Task: estimate the PBE0-D3(BJ)/SMD//B3LYP-D4 with no outer waters result for the aqueous equilibrium [Sn(H2O)5]²⁺ + C6H4N3⁻ ⇌ [Sn(C6H5N3)(OH)(H2O)2]⁺ + 2 H2O (ligand, in any protonation state: benzotriazole) (remark: the same calculation in ωB97M-V/SMD missed its lab check; the method's mean absolute error on like measurements is 8.8 log units).
Answer: log10 of the association constant at 25 °C 11.8

Q: What does RPBE//rev-vdW-DF2 give for the reaction AlH2I* → AlHI* + H* on Al/Rh-terminated RhAl(110) (remark: this method puts whole depositions too far uphill; a bond is so stretched that an adsorbate may be little more than its pieces)?
A: The reaction energy relative to isolated adsorbed species, without coadsorbate interactions is -0.16 eV.

Q: What does r2SCAN+rVV10 give for wurtzite Al0.67Sc0.33N doped with 8.33% Y on the cation sites (fully relaxed, one Al28Sc16Y4N48 SQS, uniform switching through the layered hexagonal (P6_3/mmc) structure) (remark: not checked against measurements)?
A: The barrier height for polarization switching is 89.9 meV per formula unit and the energy of the switched state relative to the initial state, with the dopant sites unchanged is 4.3 meV per formula unit.

Task: estimate the rev-vdW-DF2 result for ZnI2(a) → ZnI(a) + I(a) on the Mo(110) facet (remark: this method missed its lab check; the barrier may be far too high, as the path may not begin at the reactant's lowest pose; the path may not begin at the reactant's pose; no saddle, as the path falls straight to the products).
Answer: energy of the highest point on the proposed path relative to the gas-phase reactant -2.97 eV

Task: estimate the HSE06//r2SCAN+rVV10 result for the removal of one surface atom as InCl(g) on previously adsorbate-free (110) face of InP loaded with 0.7 HCl per square nanometer (surface area of 1.47 nm² per cell) (remark: not checked against measurements; an upper bound).
Answer: removal energy of the most easily removed site found, with surface species providing any ligands 2.53 eV

Q: What does DD-RSH-CAM give for the Mo_i defect in zinc-blende AlP [F-43m] (remark: a lower state may be missing; this method missed its lab check)?
A: The q_min (lowest stable charge state) is 0.00 e.

Task: estimate the rev-vdW-DF2//r2SCAN+rVV10 result for the etch step *Ag + *Cl → AgCl(g) (the Ag is an adatom, and takes Cl from the terrace) on Ag(111) with a terrace Cl coverage of 0.9 nm⁻² (surface area of 1.15 nm² per cell) (remark: not checked against measurements).
Answer: E_rxn to the isolated products 2.03 eV, energy change of the surface reaction up to the adsorbed products, without desorption 0.04 eV and product desorption energy 1.99 eV

Q: What does LAK on r2SCAN geometries give for a Zn atom (bonded to 4 O; 3.99 Å from the defect) at an O vacancy (charge +2; the missing O was bonded to 2 Ga and 1 Zn; nearest metals Zn at 1.6 Å, Ga at 2.3 Å, Ga at 2.3 Å, Ga at 2.6 Å and Ga at 3.2 Å) in amorphous InGaZnO4 (remark: such values missed their lab check; a learned potential made the glass)?
A: The ⁶⁷Zn quadrupolar coupling constant C_Q is 23.6 MHz.

Q: What does hybrid DFT (HSE06) give for wurtzite Al0.67Sc0.33N doped with 2.08% Gd on the cation sites (no applied stress, one SQS realization with cell contents Al31Sc16GdN48) (remark: the same calculation in r2SCAN+rVV10 missed its lab check)?
A: The electromechanical coupling coefficient k_t² is 21.6 %.

Q: What does rev-vdW-DF2 on r2SCAN+rVV10 geometries give for one Xe atom in low-density amorphous SiO2 network (site of lowest insertion energy in one supercell, nearest atom of the unperturbed glass 3.72 Å from its center, tightest contact Xe–O 3.74 Å) (remark: not checked against measurements; the glass is a bond-switching model)?
A: The E(host + dissolved gas) − E(host) − E(free gas) is -0.33 eV.

Q: What does PBEsol on HSE06 geometries give for the P_Si defect in beta-Si3N4 (charge -2, spin 1/2, about C1 symmetry, nucleus: Si with 4 N at 1.73 to 1.74 Å, 5.55 Å from the atom with the most spin) (remark: this charge is never the stable one; the isotropic part lacks core polarization)?
A: The isotropic HFCC of ²⁹Si is -8.88 MHz and the anisotropic HF interaction constant b for ²⁹Si (defined by A∥ = a + 2b) is -0.20 MHz.

Task: estimate the optB86b-vdW on r2SCAN geometries result for Co solute in NiSi [Pnma] (Δμ_i ≤ 0 and vacancy E_f ≥ 0 as the only bounds on the rich limits, no limits from other compounds) (remark: the same calculation in r2SCAN missed its lab check).
Answer: equilibrium activation energy Q for diffusion via Ni vacancies in the Ni-rich limit, measured from its lowest-energy site 4.44 eV and equilibrium activation energy for diffusion by the Ni vacancy mechanism, relative to its most stable site (Si-rich limit) 3.46 eV